With optB88-vdW, we obtain for a neutral platinum antisite on the bismuth site ($\mathrm{Pt_{Bi}}$) in cubic La$_{3}$Pt$_{3}$Bi$_{4}$ (space group I$\bar{4}$3d) (supercell of 40 atoms) an electronic density of states near the Fermi level (within about 0.4 eV) of 0.742 states/eV per atom. With r2SCAN, we obtain for monoclinic HfWTi$_{2}$O$_{8}$ (space group Pm) an electronic density of states near the Fermi level (within about 0.4 eV) of 0.134 states/eV per atom. With LDA, we obtain for indium at a substitutional site ($\mathrm{In_{Ag}}$) (site 1 of 2) in 4H-elemental silver (1 in every 36 substituted) (remark: doubtful) an electronic density of states near the Fermi level (within about 0.4 eV) of 0.235 states/eV per atom. Calculations on hexagonal MoVS$_{2}$Se$_{2}$ (space group P$\bar{6}$m2) with LDA yield an electronic density of states near the Fermi level (within about 0.4 eV) of 0.451 states/eV per atom, a spin polarization near the Fermi level of -7.23 % and a largest atomic spin magnetic moment of 0.269 Bohr magnetons. With PBE, we obtain for neutral interstitial niobium ($\mathrm{Nb_{i}}$) in orthorhombic NbMoGe$_{4}$ (space group Pmc2$_{1}$) (supercell of 24 atoms) an electronic density of states near the Fermi level (within about 0.4 eV) of 0.277 states/eV per atom. With r2SCAN, we obtain for Hf2ZrTaSi8 (space group C222) an electronic density of states near the Fermi level (within about 0.4 eV) of 0.231 states/eV per atom. With LDA (VWN), we obtain for orthorhombic MoReS$_{4}$ (space group Pmma) an electronic density of states near the Fermi level (within about 0.4 eV) of 0.412 states/eV per atom. With PBEsol, we obtain for cubic IrSi$_{2}$ (space group Fm$\bar{3}$m) an electronic density of states near the Fermi level (within about 0.4 eV) of 0.382 states/eV per atom. Calculations on CaLi2 (space group I41/amd) with PBEsol yield an electronic density of states near the Fermi level (within about 0.4 eV) of 0.745 states/eV per atom. With r2SCAN, we obtain for a gallium dopant on an iridium site ($\mathrm{Ga_{Ir}}$) in rutile-type iridium dioxide (1 in every 8 substituted) an electronic density of states near the Fermi level (within about 0.4 eV) of 0.452 states/eV per atom. Calculations on Sn2PbSiGe4 (space group Pm) with r2SCAN+SOC yield an electronic density of states near the Fermi level (within about 0.4 eV) of 0.083 states/eV per atom. Calculations on monoclinic PtPd$_{3}$Ge$_{2}$Si$_{2}$ (space group Pm) with PW91 yield an electronic density of states near the Fermi level (within about 0.4 eV) of 0.289 states/eV per atom. With r2SCAN, we obtain for rhombohedral MgAl$_{3}$Si$_{8}$ (space group R$\bar{3}$m) an electronic density of states near the Fermi level (within about 0.4 eV) of 0.263 states/eV per atom and a formation energy referenced to the R$\bar{3}$m phases of MgSi$_{2}$ and AlSi$_{2}$ of 12.81 meV per atom. With LDA, we obtain for Cl substituting for C (next to 4 Ti and 2 W) in WTi5C6 (space group P-1) (1 in 18) an electronic density of states near the Fermi level (within about 0.4 eV) of 0.270 states/eV per atom. Calculations on Ge substituting for Si (site 1 of 2) in Sr3LaSi8 (space group R32) (1 in 16) with r2SCAN+SOC yield an electronic density of states near the Fermi level (within about 0.4 eV) of 0.325 states/eV per atom. With WC, we obtain for cubic Hf$_{3}$InN$_{4}$ (space group Pm$\bar{3}$m) an electronic density of states near the Fermi level (within about 0.4 eV) of 0.274 states/eV per atom. Calculations on a neutral niobium antisite on the tantalum site ($\mathrm{Nb_{Ta}}$) in hexagonal ordered Ta$_{0.5}$Nb$_{0.5}$C (space group P$\bar{6}$m2) (supercell of 32 atoms) with LDA yield an electronic density of states near the Fermi level (within about 0.4 eV) of 0.385 states/eV per atom. Calculations on trigonal Cd$_{2}$SnSSe$_{2}$ (space group P3m1) with PW91 (remark: doubtful) yield an electronic density of states near the Fermi level (within about 0.4 eV) of 0.084 states/eV per atom. Calculations on a neutral missing carbon atom ($\mathrm{v_{C}}$) (site 3 of 4) in monoclinic ordered Si$_{2.5}$Ge$_{0.5}$C$_{2}$ (space group Cm) (supercell of 30 atoms) with PBE yield an electronic density of states near the Fermi level (within about 0.4 eV) of 0.111 states/eV per atom. Calculations on a neutral zirconium antisite on the hafnium site ($\mathrm{Zr_{Hf}}$) in tetragonal ordered Hf$_{0.5}$Zr$_{0.5}$N (space group P4/mmm) (biaxially strained by -0.8% in the (001) plane, cell of 32 atoms) with PBE yield an electronic density of states near the Fermi level (within about 0.4 eV) of 0.296 states/eV per atom. With LDA, we obtain for hexagonal rhodium germanide (space group P6$_{3}$mc) an electronic density of states near the Fermi level (within about 0.4 eV) of 0.554 states/eV per atom. Calculations on Al2B2PN3 (space group Pm) with PBE+D3(BJ) (remark: doubtful) yield an electronic density of states near the Fermi level (within about 0.4 eV) of 0.149 states/eV per atom. With r2SCAN, we obtain for O substituting for N (next to 6 Nb) in TaNb2N3 (space group P-6m2) (8.33% O) an electronic density of states near the Fermi level (within about 0.4 eV) of 0.097 states/eV per atom. Calculations on a scandium dopant on a vanadium site ($\mathrm{Sc_{V}}$) in a sheet of V$_{2}$CO$_{2}$ (1 in every 8 substituted) with r2SCAN yield an electronic density of states near the Fermi level (within about 0.4 eV) of 0.445 states/eV per atom, a spin polarization near the Fermi level of 46.40 %, a net spin magnetization integrated over the cell of 3.39 Bohr magnetons and a largest atomic spin magnetic moment of 0.851 Bohr magnetons.